Within SCAN+rVV10, Mo2S3Te (space group P2/m, no. 10) (remark: doubtful: it includes the strain energy of another functional's geometry) is found to have a formation energy from the elements of -0.80 eV/atom.
NbVO5 (space group Pnma, no. 62) was studied in HSE, where its formation energy from the elements equals -2.62 eV/atom.
LuScTaNbO8 (space group P2) was studied in r²SCAN, where its formation energy from the elements equals -3.48 eV/atom.
Within GGA-PBEsol, Ag7Zn2Ga2 (space group Imm2, no. 44) is found to have a formation energy from the elements of -0.02 eV/atom.
Within SCAN+rVV10, AgZnPO4 (space group I-4) (remark: doubtful: it includes the strain energy of another functional's geometry) is found to have a formation energy from the elements of -1.84 eV/atom.
BaCuBSe3 (space group C2/m, no. 12) was studied in rev-vdW-DF2 (remark: doubtful: it includes the strain energy of another functional's geometry), where its formation energy from the elements equals -0.72 eV/atom.
Ni5Al3 (space group Pbam, no. 55) was studied in HSE (remark: doubtful: it includes the strain energy of another functional's geometry), where its formation energy from the elements equals -0.59 eV/atom.
VMoF6 (space group R-3, no. 148) was studied in r²SCAN, where its formation energy from the elements equals -2.95 eV/atom.
SrAg2GeSi (space group I4mm, no. 107) was studied in HSE (remark: doubtful: it includes the strain energy of another functional's geometry), where its formation energy from the elements equals -0.30 eV/atom.
CuSnO3 (space group R-3, no. 148) was studied in r²SCAN, where its formation energy from the elements equals -1.28 eV/atom.
Mg4GaSn (space group P4/mmm, no. 123) was studied in OFR2 (remark: doubtful: it includes the strain energy of another functional's geometry), where its formation energy from the elements equals -0.16 eV/atom.
Cs2GeF2Cl4 (space group I4/mmm, no. 139) was studied in r²SCAN, where its formation energy from the elements equals -2.08 eV/atom.